Calculated properties

1. tetragonal AlRh5Y2B2 (P4/mbm, no. 127): r²SCAN Y 4d projected DOS at the Fermi level (states/eV per Y atom) 0.26, Rh 4d projected DOS at the Fermi level (states/eV per Rh atom) 0.26, Al 3p projected DOS at the Fermi level (states/eV per Al atom) 0.18, B 2p projected DOS at the Fermi level (states/eV per B atom) 0.17
2. tetragonal CaY2CBi (P4/mmm, no. 123): r²SCAN Ca 3d projected DOS at the Fermi level (states/eV per Ca atom) 0.29, Y 4d projected DOS at the Fermi level (states/eV per Y atom) 0.74, C 2p projected DOS at the Fermi level (states/eV per C atom) 0.082, Bi 6s projected DOS at the Fermi level (states/eV per Bi atom) 0.030, Bi 6p projected DOS at the Fermi level (states/eV per Bi atom) 0.050
3. triclinic Rh2AgF12 (P-1, no. 2): r2SCAN+rVV10 Ag 4d projected DOS at the Fermi level (states/eV per Ag atom) 0.24, Rh 4d projected DOS at the Fermi level (states/eV per Rh atom) 0.57, F 2p projected DOS at the Fermi level (states/eV per F atom) 0.093
4. monoclinic ZnPtCa3 (P21/c, no. 14): r²SCAN Ca 3d projected DOS at the Fermi level (states/eV per Ca atom) 0.53, Pt 5d projected DOS at the Fermi level (states/eV per Pt atom) 0.12, Zn 3d projected DOS at the Fermi level (states/eV per Zn atom) 0.005
5. orthorhombic Pt3Zr2Si4 (Cmce, no. 64): r²SCAN Zr 4d projected DOS at the Fermi level (states/eV per Zr atom) 0.60, Pt 5d projected DOS at the Fermi level (states/eV per Pt atom) 0.30, Si 3p projected DOS at the Fermi level (states/eV per Si atom) 0.15
6. tetragonal Ga4In3ZnBa2 (P-4m2, no. 115): r²SCAN Ba 5d projected DOS at the Fermi level (states/eV per Ba atom) 0.32, Zn 3d projected DOS at the Fermi level (states/eV per Zn atom) 0.010, In 5s projected DOS at the Fermi level (states/eV per In atom) 0.034, In 5p projected DOS at the Fermi level (states/eV per In atom) 0.24, Ga 4s projected DOS at the Fermi level (states/eV per Ga atom) 0.057, Ga 4p projected DOS at the Fermi level (states/eV per Ga atom) 0.37
7. Ca3Pt2Ga9 (Immm): r²SCAN Ca 3d projected DOS at the Fermi level (states/eV per Ca atom) 0.33, Pt 5d projected DOS at the Fermi level (states/eV per Pt atom) 0.23, Ga 4s projected DOS at the Fermi level (states/eV per Ga atom) 0.043, Ga 4p projected DOS at the Fermi level (states/eV per Ga atom) 0.25
8. orthorhombic AuAg (Pmma, no. 51): r²SCAN Ag 4d projected DOS at the Fermi level (states/eV per Ag atom) 0.044, Au 5d projected DOS at the Fermi level (states/eV per Au atom) 0.062
9. hexagonal InPdY (P-62m, no. 189): r²SCAN Y 4d projected DOS at the Fermi level (states/eV per Y atom) 1.09, Pd 4d projected DOS at the Fermi level (states/eV per Pd atom) 0.18, In 5s projected DOS at the Fermi level (states/eV per In atom) 0.027, In 5p projected DOS at the Fermi level (states/eV per In atom) 0.77
10. CrPtGa (Cm): r²SCAN Cr 3d projected DOS at the Fermi level (states/eV per Cr atom) 0.40, Pt 5d projected DOS at the Fermi level (states/eV per Pt atom) 0.17, Ga 4s projected DOS at the Fermi level (states/eV per Ga atom) 0.056, Ga 4p projected DOS at the Fermi level (states/eV per Ga atom) 0.22
11. La4Au2N (I4/mmm): r²SCAN La 5d projected DOS at the Fermi level (states/eV per La atom) 1.01, La 4f projected DOS at the Fermi level (states/eV per La atom) 0.075, Au 5d projected DOS at the Fermi level (states/eV per Au atom) 0.086, N 2p projected DOS at the Fermi level (states/eV per N atom) 0.044
12. monoclinic Pt2Rh2Mo (C2/m, no. 12): r²SCAN Mo 4d projected DOS at the Fermi level (states/eV per Mo atom) 0.90, Rh 4d projected DOS at the Fermi level (states/eV per Rh atom) 1.22, Pt 5d projected DOS at the Fermi level (states/eV per Pt atom) 0.81
13. TaRhPt2 (I4/mmm): r²SCAN Ta 5d projected DOS at the Fermi level (states/eV per Ta atom) 0.29, Rh 4d projected DOS at the Fermi level (states/eV per Rh atom) 0.82, Pt 5d projected DOS at the Fermi level (states/eV per Pt atom) 0.41
14. tetragonal Ga3CuNi4 (P4/mmm, no. 123): r²SCAN Ni 3d projected DOS at the Fermi level (states/eV per Ni atom) 0.75, Cu 3d projected DOS at the Fermi level (states/eV per Cu atom) 0.14, Ga 4s projected DOS at the Fermi level (states/eV per Ga atom) 0.034, Ga 4p projected DOS at the Fermi level (states/eV per Ga atom) 0.33
15. orthorhombic Cu2Pt3Pd (Fddd, no. 70): r²SCAN Pd 4d projected DOS at the Fermi level (states/eV per Pd atom) 1.14, Pt 5d projected DOS at the Fermi level (states/eV per Pt atom) 1.21, Cu 3d projected DOS at the Fermi level (states/eV per Cu atom) 0.35
16. hexagonal Rh3Sb (P63/mmc, no. 194): r²SCAN Rh 4d projected DOS at the Fermi level (states/eV per Rh atom) 0.84, Sb 5s projected DOS at the Fermi level (states/eV per Sb atom) 0.032, Sb 5p projected DOS at the Fermi level (states/eV per Sb atom) 0.15